DFT (r2SCAN) run on P at the Σ11 (113)[1-10] symmetric tilt grain boundary in bcc Mo, substituting on the most open Mo site, one solute atom per 0.99 nm² (remark: this method missed its lab check) finished: E_seg relative to a substitutional site in bulk Mo (negative if bound) = 0.07 eV